rhombohedral CuAgRhI6 (R3, No. 146); r2SCAN+SOC (remark: doubtful: it includes the strain energy of another functional's geometry); mixing energy relative to Cu2RhI6 and Ag2RhI6 in the R-3 structure: 1.211 meV atom⁻¹